Calculated properties

Crystal	Space group	Theory	Density of states at the Fermi energy [per eV per atom]
CrNi9Sn2	P4/mmm	r2SCAN	0.67
CaMnCoP₂	I-4m2	r2SCAN	0.32
Ti3Fe4Si4	Immm	r2SCAN	0.52
Mg₂IrIn	P6₃/mmc	r2SCAN	0.45
Sc2Mn2Fe15	R-3m	r2SCAN	0.69
Ca₆RhAg₂	P-62m	r2SCAN	0.45
Ba₂Mg₅Zn₁₂	R-3m	r2SCAN	0.33
Ca₈AgN₄	I4/m	r2SCAN	0.24
YHfZr₂N₄	R3m	r2SCAN	0.29
Y₃Rh₄Zn₄	Immm	r2SCAN	0.42
Ti₃MoB₄	Pm	r2SCAN	0.39
Nb2MoSb	Ama2	r2SCAN	0.49
La₂Ir₅Ge₄	Fmmm	r2SCAN	0.43
Cu2PtGa	Pmmn	r2SCAN	0.28
Y₈Ge₃Te₄Se	R-3m	r²SCAN+rVV10	0.26
TaMo3	P21/m	r2SCAN	0.39
NbCoGa	P6₃/mmc	r2SCAN	0.58
La₂MgSn	P4/mmm	r2SCAN	0.64
Ag3Au12Zn	P4/mmm	r2SCAN	0.27
Y2Rh2Si3	Cmcm	r2SCAN	0.49
ordered IrSn₀.₂₅Si₀.₇₅	Pm	r2SCAN	0.48
Cs₃Th₂PuSe₆	C2/m	r²SCAN+rVV10	0.39
Cr₃Ni	Pm-3n	r2SCAN	0.62
Sc5PdZn4	P4/mmm	r2SCAN	0.69
MgFeGa	P4/nmm	r2SCAN	0.59
Ca₂RhIn₃	P6₃/mmc	r2SCAN	0.48
Y₃Rh₈Cu	R3m	r2SCAN	0.65
Ti₄NiAu	P4/mmm	r2SCAN	0.63
UFe₄Al₈	I4/mmm	r2SCAN	0.53
Ba₂PdZn₃Ge₄	P-4m2	r2SCAN	0.37
Ti₃Pd₅	P4/mmm	r2SCAN	0.57
La₆Au₂ON	P2₁/c	r²SCAN+rVV10	0.62